Calculated properties

Within hybrid DFT (HSE06), Os on Mg's site in MgO (Fm-3m) (charge -1, spin 1/2, about D4h symmetry, nucleus: Mg with 6 O at 2.08 to 2.13 Å, 2.94 Å from the atom with the most spin, mean of 4 alike) (remark: the isotropic part lacks core polarization) is found to have an A$_{iso}$(²⁵Mg) of -0.29 MHz and a ²⁵Mg axial hyperfine parameter b (A∥ = a + 2b) of -0.14 MHz.
the step (CH$_{3}$)$_{3}$CNH$_{2}$* → CH$_{3}$C(CH$_{2}$)(CH$_{3}$)NH$_{2}$* + H* on DMBD-precovered Ru(0001) (1.3 DMBD/nm²) (1.59 nm² cell, dmbd: 2,3-dimethylbutadiene) was studied in optB88-vdW//rev-vdW-DF2 (remark: the same calculation in rev-vdW-DF2 missed its lab check on clean surfaces' barriers), where its forward barrier E$_{a}$,fwd, referenced to the adsorbed reactant equals 0.72 eV.
The reaction O-H* + Al(OMe)3 → O-Al(OMe)2* + MeOH (first ligand exchange) on hydroxylated α-Al$_{2}$O$_{3}$(0001) slab carrying 15.3 bridging OH groups per square nanometre (1.37 nm² supercell) was studied in RPBE//r²SCAN+rVV10 (remark: not checked against measurements), where its binding energy of the reactant to the surface (negative if bound) equals -1.08 eV, its E$_{rxn}$ (non-interacting reactants to non-interacting products) equals -0.46 eV, its overall reaction energy at the most favourable site found (isolated reactants → isolated products) equals -0.90 eV, its energy of the adsorbed products relative to the separated reactants, prior to desorption equals -0.95 eV and its ΔE for desorption of the volatile product equals 0.49 eV.
zinc-blende SiC (3C, F-43m) containing 7.6×10²⁰ Tl atoms/cm³ in place of 1.56% of the Si atoms (periodically repeated neutral dopants, lattice constants fixed at the undoped r2SCAN values, no SOC) was studied in DFT (r2SCAN) (remark: not checked against measurements; its carriers are neither clearly free nor bound), where its net magnetisation per impurity atom equals 0.97 Bohr magnetons, its magnetic moment of the thallium atom equals 0.07 Bohr magnetons and its magnetic moment on the nearest neighbors of Tl equals 0.27 Bohr magnetons.
CH$_{3}$CHCH$_{2}$ on the mixed aluminum/ruthenium-terminated RuAl (110) surface was studied in rev-vdW-DF2 (remark: this method missed its lab check on binding energies), where its ΔG$_{ads}$ (harmonic approximation, 200 °C, 10 Pa) equals -0.09 eV, its ΔG$_{ads}$ (harmonic approximation, 300 °C, 10 Pa) equals 0.18 eV and its ΔG$_{ads}$ (harmonic approximation, 400 °C, 10 Pa) equals 0.44 eV.
Within LAK with a full core hole on r²SCAN geometries, an O atom (neighbours Ga at 1.83 Å (which has 4 O), Zn at 1.94 Å (4 O), Zn at 2.01 Å (5 O); 1.5 Å from the defect) at an O vacancy (charge +2; the missing O was bonded to 4 Zn; nearest metals Zn at 1.8 Å, Zn at 2.1 Å, Zn at 2.4 Å, Zn at 2.5 Å and Ga at 3.0 Å) in amorphous GaZnO_x (Ga/Zn = 1/1) (spectral broadening 1 eV, measured ZnO peak used as the energy calibration standard) (remark: such values missed their lab check; a learned potential made the glass) is found to have an oxygen K-edge XAS onset (0.25 Mb cross-section threshold) of 531.75 eV, an E$_{centroid}$ (O K-edge XAS, 528–548 eV) of 538.63 eV, an O K-edge XANES peak energy (peak 1 of 4) of 534.9 eV, an O K-edge XAS peak position (peak 2 of 4) of 537.0 eV, an energy of the 3rd of 4 peaks in the O K-edge XAS spectrum of 542.8 eV and an E$_{peak}$ (O K-edge XAS, peak 4 of 4) of 545.7 eV.
Substitutional Pt in diamond (C) (spin magnetic moments of 2 and 3 μB in charge states 0 and -1, respectively, metastable in charge state 0) was studied in DFT (r2SCAN) (remark: such values missed their lab check), where its FWHM at 0 K of the luminescence from electron capture by a centre of charge 0 equals 0.18 eV.
Within hybrid DFT (HSE06), As on the Ga site complexed with Zn on the Ga site in zinc blende GaAs (F$\bar{4}$3m, no. 216) (most stable configuration of each charge state) is found to have a hydrostatic strain-induced shift in formation energy for charge state q = 0 at ΔV/V = -1.5% of 43 meV, a hydrostatic strain-induced shift in formation energy for charge state q = 0 at ΔV/V = +1.5% of -43 meV, a change in defect formation energy at -2% biaxial strain in the (001) plane, most favorable orientation, charge state 0 of 50 meV, a change in defect formation energy at +2% biaxial strain in the (001) plane, most favorable orientation, charge state 0 of -79 meV, an E$_{form}$(ε = -1%) − E$_{form}$(ε = 0), uniaxial σ ∥ [110], q = 0, lowest-energy orientation of 4 meV and an E$_{form}$(ε = +1%) − E$_{form}$(ε = 0), uniaxial σ ∥ [110], q = 0, lowest-energy orientation of -29 meV.
ferroelectric orthorhombic (Pca2_1) Hf$_{0.5}$Zr$_{0.5}$O$_{2}$(001) sandwiched between RuAl(110) electrodes under short-circuit conditions (8 cation planes thick, ordered alloy, CsCl-type RuAl strained to fit the film, abrupt single-domain model, polarization counted from cubic fluorite, with 1 O removed for each outermost cation at its top interface, polarized toward the top interface) was studied in RPBE on r²SCAN+rVV10 geometries (remark: not checked against measurements; a band edge may be pinned at the Fermi level), where its top-contact Schottky barrier for electrons minus that of the stoichiometric contact equals -1.22 eV.
Within RPBE//rev-vdW-DF2, atomic I adsorbed on Si-terminated C54-TiSi2(111) precovered with 5.9 I per nm² (surface cell area 1.36 nm²) (remark: the same calculation in rev-vdW-DF2 missed its lab check on clean surfaces; the surface itself rearranges; the layer has a lower arrangement that the search missed) is found to have an adsorption energy (negative values indicate binding) of -1.09 eV and a change in E$_{ads}$ with respect to the pristine surface (positive = less strongly bound) of 0.88 eV.
A C atom (in C2H6Al; bonded to 3 H and Al; C-Al 2.00 Å) of the adsorbed product of the step O-H* + AlMe3 → O-AlMe2* + CH4 on hydroxylated (010) surface of β-Ga$_{2}$O$_{3}$ with OH densities of 5.8 nm⁻² (terminal) and 5.8 nm⁻² (bridging) (0.73 nm⁻² coverage) was studied in PBEsol ΔSCF on r²SCAN+rVV10 geometries (remark: not checked against measurements; the product may have lower forms), where its C 1s core-level shift (CLS) referenced to C coordinated by 3 H and Al in the free AlMe3 molecule equals -1.83 eV.
Within PBE0-D3(BJ)/SMD//B3LYP-D4, the aqueous etch step in which HF$_{2}$⁻ breaks the Si-O bond of the Si(C$_{2}$H$_{5}$)(CH$_{3}$)$_{2}$-OSiH$_{3}$ cluster (a model for a silylated oxide or low-k layer) (explicit solvation by 3 further H2O, 1 mol dm⁻³ etchant, by an associative mechanism) (remark: this method missed its lab check) is found to have a free energy of the pre-reaction complex with respect to the isolated reactants at 25 °C of 25.7 kJ/mol, a relative Gibbs energy of TS1 (Si-F formation, 25 °C, separated reactants taken as zero) of 96.8 kJ/mol, a G$_{rel}$ of the intermediate (adduct, 25 °C, separated reactants as reference) of 88.3 kJ/mol, a relative Gibbs energy of TS2 (Si-O cleavage and H transfer, 25 °C, separated reactants = 0) of 90.6 kJ/mol and a product-complex free energy at 25 °C, referenced to the free reactants of 30.2 kJ/mol.
a monolayer of SnS-type SnGeTe$_{2}$ whose upper sublayer holds Ge and Te and whose lower sublayer holds Sn and Te (relaxed from a polar initial structure) was studied in PBEsol with spin-orbit coupling (remark: not checked against measurements), where its valence band maximum relative to the vacuum above, at 0.78 of the way from Γ to X equals -4.233 eV and its CBM energy at 0.84 of the distance from Γ to Y, referenced to the top-surface vacuum level equals -3.638 eV.
Within LAK on r²SCAN geometries, an O atom (bonded to 1 In and 2 Ga; 2.43 Å from the defect) at an O vacancy holding two H (charge +2; as one H on metal and a hydroxyl; the missing O was bonded to 2 Ga and 1 Zn; nearest metals Ga at 1.9 Å, Ga at 2.2 Å, Zn at 2.6 Å, Ga at 3.0 Å and Ga at 3.6 Å) in amorphous oxide with a metal composition of In:Ga:Zn = 1:4:1 (remark: such values missed their lab check; a learned potential made the glass) is found to have a ¹⁷O quadrupole coupling constant (C_Q) of 4.59 MHz.
Within harmonic transition-state theory on rev-vdW-DF2, the reaction Ni(CH2CHCH2)2* → Ni(CH2CHCH2)* + CH2CHCH2* on Ni-terminated δ-Ni2Si(100) (axes b < a < c) precovered with 6.7 CH3 per nm² (1.05 nm² cell) (remark: this method missed its lab check on clean surfaces' barriers; the layer rearranges into a higher form than its reference, and a lower one may exist; DFT didn't follow the whole path; may be too fast, as any rise to the separated fragments isn't counted) is found to have a log10 k$_{f}$(200 °C) in s⁻¹ of -5.6, a log10 k$_{f}$(300 °C) in s⁻¹ of -2.7, a log10 k$_{f}$(400 °C) in s⁻¹ of -0.7 and a log10(reaction probability per collision from the gas) at 300 °C, site blocking by the layer ignored of -15.4.
An In atom (bonded to 6 O; 3.65 Å from the defect) at an O vacancy holding one H (charge +1; as H on metal; the missing O was bonded to 2 In and 2 Ga; nearest metals Ga at 1.8 Å, Ga at 2.6 Å, In at 2.7 Å, Ga at 3.5 Å and Ga at 3.5 Å) in amorphous InGaO_x (In/Ga = 2/1) was studied in HSE06 on r²SCAN geometries (remark: such values missed their lab check, which had only other elements; a learned potential made the glass; includes a lasting rearrangement of the glass), where its quadrupole coupling constant C_Q of ¹¹⁵In equals -170 MHz.